| Crystal | Space group | System | Theory | Remark | Work function Φ [eV] |
|---|---|---|---|---|---|
| Ga3TeSeS | - | substitutional Cd on the Ga site (CdGa) (next to 1 Ga and 3 Se) in a sheet, on 1 of 18 sublattice sites | r²SCAN | doubtful: the k-mesh, or the interpolation on it, may be too coarse | 5.4 |
| Sc4SbTe3 | I4/mmm, No. 139 | (100)-oriented surface, thickness t = 8.7 Å | HISS | - | 3.1 |
| Ag4Al7 | C2/m | (001) surface, 6.6 Å film | BEEF-vdW | - | 4.3 |
| Sc2Cu2Sn | Cmmm | (110) surface, 11.9 Å film | rMS-RPBEl | - | 3.2 |
| Nb2Mo2CN3 | P2/m, No. 10 | (110)-oriented surface, thickness t = 5.1 Å | r²SCAN | - | 3.7 |
| Sc6Ga2N | Fm-3m, No. 225 | (111)-oriented surface, thickness t = 15.0 Å | r²SCAN | - | 3.8 |
| NiYb | - | (010)-oriented slab, ~10 Å thick, outermost Ni replaced by Cu | GGA-PBEsol | doubtful | 3.3 |
| ZrTiN | C2/m, No. 12 | (001)-oriented surface, thickness t = 14.8 Å | GGA-PBEsol | - | 3.7 |
| Nb4CuGaC2 | P-6m2, No. 187 | (11-20)-oriented surface, thickness t = 7.8 Å | HSE06 | - | 3.6 |
| Mg4ZnSn3 | P4/mmm, No. 123 | (110)-oriented surface, thickness t = 9.1 Å | HSE06 | - | 3.7 |
| V3C | Pnma, No. 62 | (100)-oriented surface, thickness t = 8.2 Å | r2SCAN+rVV10 | - | 3.8 |
| VNi | P4/nmm, No. 129 | (001)-oriented surface, thickness t = 10.8 Å | WC | - | 3.3 |